## SiClF3 adsorbed on Si-terminated ZrSi2(021) (axes c < a < b)
optB88-vdW//rev-vdW-DF2 results
remark: the same calculation in rev-vdW-DF2 missed its lab check
surface binding energy of the adsorbate, E_b (negative if bound): -0.33 eV
energy of formation from HF(g), SiH₄(g), HCl(g) and H₂(g): -5.15 eV

## Ti(N(CH3)2) adsorbed on N/Ti-terminated TiN(100)
optB88-vdW//rev-vdW-DF2 results
remark: the same calculation in rev-vdW-DF2 missed its lab check
formation energy relative to Ti(s), CH₄(g), NH₃(g) and H₂(g): 2.00 eV

## bare RuAl(110), O atom (bonded to C and Ti, and to Ru of the surface) of intact adsorbed Ti(OMe)4, coverage 1.00 per nm²
r²SCAN+rVV10 results
length of the O–C bond: 1.41 angstrom
length of the O–Ti bond: 1.97 angstrom
adsorbate–surface O–Ru bond length: 2.11 angstrom
vertical distance above the highest heavy atom of the adsorbate-free surface: 2.2 angstrom

## titanium–cadmium neutral-atom pair in isolation, pair energy minus the sum of the isolated-atom energies, lowest state found
scalar-relativistic CCSD(T) results
remark: not checked against measurements
interatomic potential energy U(r) at r = 1.3 Å: 42.72 eV
interatomic potential energy U(r) at r = 1.4 Å: 29.63 eV
interatomic potential energy U(r) at r = 1.5 Å: 20.63 eV
interatomic potential energy U(r) at r = 1.6 Å: 14.37 eV
interatomic potential energy U(r) at r = 1.8 Å: 7.120 eV
interatomic potential energy U(r) at r = 2 Å: 3.566 eV

## 4H-silicon carbide, interstitial Ag atom (Agᵢ), μ_tot(q = 0) = 1 μB, μ_tot(q = -1) = 0 μB, q = 0 in a metastable atomic configuration
DD-r²SCAN results
remark: one charge is never the lowest (negative U)
generalized coordinate change ΔQ, charge states 0/-1: 1.00 amu^½ Å
largest atom displacement on changing charge state, 0/-1: 0.09 angstrom

## amorphous In₂O₃, O atom (bonded to 5 In; to 4 In without the defect; 3.41 Å from the defect) at interstitial H (charge +1; as a hydroxyl; nearest metals In at 2.5 Å, In at 2.6 Å, In at 2.7 Å, In at 2.7 Å and In at 2.7 Å)
r2SCAN results
remark: such values missed their lab check; a learned potential made the glass
¹⁷O quadrupolar coupling constant C_Q: 2.57 MHz
electric field gradient asymmetry parameter: 0.63

## melt-quenched amorphous InGaZnO₄ (quench rate 270 K/ps), O atom (neighbours Ga at 1.87 Å (which has 4 O), Ga at 1.88 Å (4 O), Zn at 2.01 Å (3 O); 2.83 Å from the defect) at an O vacancy (charge +1; the missing O was bonded to 1 In and 3 Zn; nearest metals In at 1.6 Å, Zn at 1.9 Å, Zn at 2.3 Å, Zn at 2.4 Å and Ga at 3.6 Å)
r2SCAN results
remark: a learned potential made the glass; this form is never the stable one in HSE06
l = 0 component of the spin population in the atom's PAW augmentation sphere: 0.005 electrons
atomic p spin population (PAW sphere): 0.064 electrons

## N-decorated O vacancy near the interface of amorphous Al₂O₃ on amorphous InGaZn₄O₇, 5.2 Å from interface 1 on the amorphous Al₂O₃ side
HISS results
remark: one site in one model; the same calculation in HSE06 missed its lab check
ε(+1/-1) − E_VBM, a-InGaZn₄O₇: 2.64 eV

## polar orthorhombic (Pca21) ZrO2 with Gd on 6.25% of the cation sites and compensating vacancies on 1.56% of the O sites, (111) film at 0% biaxial strain, one quasi-random Zr30Gd2O63 cell, uniform polarization reversal with oxygen crossing the cation planes, through Pbcm
r²SCAN+rVV10 results
remark: 4f levels left out
transition-state volume per cation: 33.79 Å3
computed energy band gap (at the transition state): 3.5 eV

## HfSiO4 in I41/amd, interstitial H next to interstitial H, in its lowest form at each charge
HSE06 results
remark: not checked against measurements
Ω_rel at q = 0: 3.5 Å3
rate of change of formation energy with (001) in-plane biaxial tensile strain at charge 0: -111 meV/%
slope of defect formation energy vs. axial tensile strain, uniaxial stress in the [100] direction, q = 0: -53 meV/%

## L12 scandium trialuminide, Ir substituting for Al (Ir(Al))
r2SCAN results
remark: not checked against measurements
defect relaxation volume: -3.6 Å3
min. slope of formation energy vs. (001) in-plane biaxial tensile strain across orientational variants of the defect: 10 meV/%
(dE_f/dε_∥)_max over orientations, (001) biaxial strain, tension positive: 45 meV/%
strain sensitivity of the defect formation energy under [100] uniaxial tensile stress, signed minimum over orientations: 4 meV/%
highest slope of formation energy vs. tensile strain among defect orientations, uniaxial stress along [100]: 33 meV/%

## gas-phase reaction SiH3Me + H2O → SiH2Me(OH) + H2
PBE0-D3(BJ) results
remark: not checked against measurements; the barrier from the reactants' complex may be much higher
one-step enthalpic barrier at 298 K, measured from the isolated reactants: 139.8 kJ/mol
ΔS_act at 298 K, 1 bar (one step, reactants at infinite separation): -133 J/(mol K)

## orthorhombic LaNi intermetallic in No. 63, r2SCAN-relaxed structure, a < c < b
PBEsol + Boltzmann transport with a constant relaxation time results
remark: the same calculation in r2SCAN missed its lab check on Hall coefficients for a constant mean free path; so anisotropic that a polycrystal's value can lie far from the mean
ordinary R_H at 295 K (H ∥ a, low-field limit, negative if electron-like): -2.15 ×10⁻¹⁰ m³/C
low-field ordinary Hall constant at 295 K for a field applied along the b direction (positive if hole-like): 0.032 ×10⁻¹⁰ m³/C
295 K low-field ordinary Hall coefficient (B along c, electrons negative, holes positive): -1.00 ×10⁻¹⁰ m³/C
orientationally averaged weak-field ordinary Hall coefficient at 295 K: -1.04 ×10⁻¹⁰ m³/C

## amorphous SiO₂ surface with 4.1 OH groups per nm², band of the antisymmetric deformation of CH3 bonded to N (mixed with the antisymmetric deformation of CH3 bonded to C; scissor of CH2 bonded to C and N; 6 modes per cell) at the reacting site after the step O-H* + Hf(NEtMe)4 → O-Hf(NEtMe)3* + HNEtMe, lateral cell size 1.5 nm²
rev-vdW-DF2 results
remark: not checked against measurements; one small patch, and a learned potential made the glass; the product may have lower forms
out-of-plane IR intensity per cell: 7.8 km/mol

## O₂ adsorbed on hydroxylated monoclinic ZrO₂(-111) with 4.5 × 10¹⁴ bridging OH per cm², molecular adsorbate, areal density 0.75 nm⁻²
r²SCAN+rVV10 results
net atoms-in-molecules (Bader) charge on the adsorbate: -0.03 e
vacuum level shift ΔE_vac due to adsorption: -0.07 eV
unsigned net spin moment of the adsorbate by Hirshfeld population analysis: 1.94 Bohr magnetons

## gas-phase ion-pair formation e⁻ + AcOnBu → nBu⁺ (rearranged) + OAc⁻ + e⁻, parent molecule: butyl acetate
B2GP-PLYP-D3(BJ)//ωB97X-D3(BJ) results
remark: not checked against measurements
thermochemical reaction threshold ΔE(0 K): 7.58 eV